Calculations on a (11-20) slab of Pb3SSe2 (P-3m1, #164) (6.4 Å film) with DFT (PBEsol) yield a surface energy γ of 0.60 J/m2.

With WC, we obtain for a (1 0 0) slab of PbSnS2 (lead tin sulfide) (Pmmn, #59) (8.2 Å film) (remark: doubtful: it includes the strain energy of another functional's geometry) a surface energy γ of 0.28 J/m2.

With DFT (PBEsol), we obtain for a (0 0 1) slab of Ca3InN3 (calcium indium nitride) (Cmcm, #63) (7.5 Å film) a surface energy γ of 0.65 J/m2.

Calculations on a (0001) slab of intermetallic PdNi2Sn4 (R-3m, #166) (8.9 Å film) with HISS (remark: doubtful: it includes the strain energy of another functional's geometry) yield a surface energy γ of 1.05 J/m2.